Co3FeNb2 in P63/mmc, hexagonal was studied in r2SCAN meta-GGA, where its volume-normalized absorption cross-section of a small spherical particle in water, averaged over λ = 400–700 nm equals 10.5 μm² per μm³. Within DFT (PBEsol), Zr3S in Cmcm (wavelength: 633, thickness: 10) is found to have a volume-normalized absorption cross-section of a small spherical particle in water, averaged over λ = 400–700 nm of 13.0 μm² per μm³, a volume-normalized absorption cross-section of a small spherical particle in water, averaged over λ = 700–1350 nm of 3.9 μm² per μm³ and an avg. imaginary dielectric constant from band-to-band transitions (800–2500 nm) of 45.9. GaMgY in P-62m, hexagonal was studied in r2SCAN meta-GGA, where its volume-normalized absorption cross-section of a small spherical particle in water, averaged over λ = 400–700 nm equals 15.0 μm² per μm³. Within r2SCAN meta-GGA, Cr2AlC MAX phase in P63/mmc is found to have a volume-normalized absorption cross-section of a small spherical particle in water, averaged over λ = 400–700 nm of 11.0 μm² per μm³. V5Ge in P42/mmc, tetragonal (wavelength: 633, thickness: 10) was studied in r2SCAN meta-GGA, where its volume-normalized absorption cross-section of a small spherical particle in water, averaged over λ = 400–700 nm equals 10.8 μm² per μm³, its volume-normalized absorption cross-section of a small spherical particle in water, averaged over λ = 700–1350 nm equals 3.4 μm² per μm³ and its avg. imaginary dielectric constant from band-to-band transitions (800–2500 nm) equals 65.1. Within r2SCAN meta-GGA, NiY2Ge6 in Cmce, orthorhombic (wavelength: 633, thickness: 10) is found to have a volume-normalized absorption cross-section of a small spherical particle in water, averaged over λ = 400–700 nm of 10.5 μm² per μm³, a volume-normalized absorption cross-section of a small spherical particle in water, averaged over λ = 700–1350 nm of 3.23 μm² per μm³ and an avg. imaginary dielectric constant from band-to-band transitions (800–2500 nm) of 27.8. Zn5Nd6 in I4/mmm, tetragonal (wavelength: 633, thickness: 10) was studied in DFT (PBEsol), where its volume-normalized absorption cross-section of a small spherical particle in water, averaged over λ = 400–700 nm equals 15.3 μm² per μm³, its volume-normalized absorption cross-section of a small spherical particle in water, averaged over λ = 700–1350 nm equals 4.8 μm² per μm³ and its avg. imaginary dielectric constant from band-to-band transitions (800–2500 nm) equals 40.6. Within r2SCAN meta-GGA, Sc2Fe3Si in P63/mmc is found to have a volume-normalized absorption cross-section of a small spherical particle in water, averaged over λ = 400–700 nm of 14.2 μm² per μm³. Bi3Cu2Sb3O14 in R-3m was studied in r2SCAN+rVV10, where its volume-normalized absorption cross-section of a small spherical particle in water, averaged over λ = 400–700 nm equals 1.4 μm² per μm³. Bi2SnPd6 in Pnma, orthorhombic (wavelength: 633, thickness: 10) was studied in r2SCAN+rVV10, where its volume-normalized absorption cross-section of a small spherical particle in water, averaged over λ = 400–700 nm equals 18.9 μm² per μm³, its volume-normalized absorption cross-section of a small spherical particle in water, averaged over λ = 700–1350 nm equals 4.8 μm² per μm³ and its avg. imaginary dielectric constant from band-to-band transitions (800–2500 nm) equals 47.3. AlMn6Si in C2/m, monoclinic (wavelength: 633, thickness: 10) was studied in r2SCAN meta-GGA, where its volume-normalized absorption cross-section of a small spherical particle in water, averaged over λ = 400–700 nm equals 13.6 μm² per μm³, its volume-normalized absorption cross-section of a small spherical particle in water, averaged over λ = 700–1350 nm equals 4.22 μm² per μm³ and its avg. imaginary dielectric constant from band-to-band transitions (800–2500 nm) equals 39.8. Within r2SCAN meta-GGA, InCuTi in P63/mmc, hexagonal is found to have a volume-normalized absorption cross-section of a small spherical particle in water, averaged over λ = 400–700 nm of 17.4 μm² per μm³. Within r2SCAN meta-GGA, Ga2CoY in Cmcm, orthorhombic (wavelength: 633, thickness: 10) is found to have a volume-normalized absorption cross-section of a small spherical particle in water, averaged over λ = 400–700 nm of 15.5 μm² per μm³, a volume-normalized absorption cross-section of a small spherical particle in water, averaged over λ = 700–1350 nm of 5.9 μm² per μm³ and an avg. imaginary dielectric constant from band-to-band transitions (800–2500 nm) of 33.0. Within r2SCAN meta-GGA, MnSmSi in P4/nmm, tetragonal is found to have a volume-normalized absorption cross-section of a small spherical particle in water, averaged over λ = 400–700 nm of 15.4 μm² per μm³. GaInPt2 in Pmmn, orthorhombic (wavelength: 920, thickness: 10) was studied in r2SCAN meta-GGA, where its volume-normalized absorption cross-section of a small spherical particle in water, averaged over λ = 400–700 nm equals 15.7 μm² per μm³, its volume-normalized absorption cross-section of a small spherical particle in water, averaged over λ = 700–1350 nm equals 7.1 μm² per μm³ and its avg. imaginary dielectric constant from band-to-band transitions (800–2500 nm) equals 20.4. La3AlC3 in Pnma was studied in r2SCAN meta-GGA, where its volume-normalized absorption cross-section of a small spherical particle in water, averaged over λ = 400–700 nm equals 10.4 μm² per μm³. Mo3ZrN4 in Pm-3m, cubic (wavelength: 633, thickness: 10) was studied in DFT (PBEsol), where its volume-normalized absorption cross-section of a small spherical particle in water, averaged over λ = 400–700 nm equals 20.7 μm² per μm³, its volume-normalized absorption cross-section of a small spherical particle in water, averaged over λ = 700–1350 nm equals 1.17 μm² per μm³ and its avg. imaginary dielectric constant from band-to-band transitions (800–2500 nm) equals 55.2. Within r2SCAN meta-GGA, Co12Mn5Y2 in R3m, rhombohedral (wavelength: 633, thickness: 10) is found to have a volume-normalized absorption cross-section of a small spherical particle in water, averaged over λ = 400–700 nm of 13.2 μm² per μm³, a volume-normalized absorption cross-section of a small spherical particle in water, averaged over λ = 700–1350 nm of 5.0 μm² per μm³ and an avg. imaginary dielectric constant from band-to-band transitions (800–2500 nm) of 41.0. AlCr3B4 in Pmmm, orthorhombic was studied in r2SCAN meta-GGA, where its volume-normalized absorption cross-section of a small spherical particle in water, averaged over λ = 400–700 nm equals 13.5 μm² per μm³. ScCoGe in Pnma was studied in r2SCAN meta-GGA, where its volume-normalized absorption cross-section of a small spherical particle in water, averaged over λ = 400–700 nm equals 14.4 μm² per μm³. MoSc2 in P4/nmm, tetragonal (wavelength: 633, thickness: 10) was studied in DFT (PBEsol), where its volume-normalized absorption cross-section of a small spherical particle in water, averaged over λ = 400–700 nm equals 14.2 μm² per μm³, its volume-normalized absorption cross-section of a small spherical particle in water, averaged over λ = 700–1350 nm equals 4.9 μm² per μm³ and its avg. imaginary dielectric constant from band-to-band transitions (800–2500 nm) equals 51.3. Zr2GeTe in R3m, rhombohedral was studied in r2SCAN meta-GGA, where its volume-normalized absorption cross-section of a small spherical particle in water, averaged over λ = 400–700 nm equals 13.6 μm² per μm³. Within r2SCAN meta-GGA, NiSbO4 in I41md, tetragonal is found to have a volume-normalized absorption cross-section of a small spherical particle in water, averaged over λ = 400–700 nm of 10.9 μm² per μm³. Within DFT (PBEsol), YNi2B2C in I4/mmm (wavelength: 633, thickness: 10) is found to have a volume-normalized absorption cross-section of a small spherical particle in water, averaged over λ = 400–700 nm of 17.2 μm² per μm³, a volume-normalized absorption cross-section of a small spherical particle in water, averaged over λ = 700–1350 nm of 6.8 μm² per μm³ and an avg. imaginary dielectric constant from band-to-band transitions (800–2500 nm) of 22.0. Within r2SCAN meta-GGA, Bi10Te3 in R-3m, rhombohedral is found to have a volume-normalized absorption cross-section of a small spherical particle in water, averaged over λ = 400–700 nm of 7.2 μm² per μm³. Rh6Ba5O18 in Im-3, cubic was studied in r2SCAN meta-GGA, where its volume-normalized absorption cross-section of a small spherical particle in water, averaged over λ = 400–700 nm equals 7.8 μm² per μm³. VFeLaCaO6 in Pc, monoclinic was studied in r2SCAN meta-GGA, where its volume-normalized absorption cross-section of a small spherical particle in water, averaged over λ = 400–700 nm equals 3.2 μm² per μm³. Within r2SCAN meta-GGA, Bi10Se3 in R-3m, rhombohedral is found to have a volume-normalized absorption cross-section of a small spherical particle in water, averaged over λ = 400–700 nm of 8.0 μm² per μm³. Within DFT (PBEsol), TaHoC2 in R-3m, rhombohedral (wavelength: 633, thickness: 10) is found to have a volume-normalized absorption cross-section of a small spherical particle in water, averaged over λ = 400–700 nm of 17.1 μm² per μm³, a volume-normalized absorption cross-section of a small spherical particle in water, averaged over λ = 700–1350 nm of 5.82 μm² per μm³ and an avg. imaginary dielectric constant from band-to-band transitions (800–2500 nm) of 30.4. Within DFT (PBEsol), Tb2Co3Ge5 in Ibam (wavelength: 633, thickness: 10) is found to have a volume-normalized absorption cross-section of a small spherical particle in water, averaged over λ = 400–700 nm of 11.2 μm² per μm³, a volume-normalized absorption cross-section of a small spherical particle in water, averaged over λ = 700–1350 nm of 5.9 μm² per μm³ and an avg. imaginary dielectric constant from band-to-band transitions (800–2500 nm) of 27.4. In6Se7 in P21/m was studied in r2SCAN+rVV10, where its volume-normalized absorption cross-section of a small spherical particle in water, averaged over λ = 400–700 nm equals 6.2 μm² per μm³. Nb2Ta2Ti in C2/m, monoclinic (wavelength: 633, thickness: 10) was studied in DFT (PBEsol), where its volume-normalized absorption cross-section of a small spherical particle in water, averaged over λ = 400–700 nm equals 14.8 μm² per μm³, its volume-normalized absorption cross-section of a small spherical particle in water, averaged over λ = 700–1350 nm equals 3.6 μm² per μm³ and its avg. imaginary dielectric constant from band-to-band transitions (800–2500 nm) equals 45.9.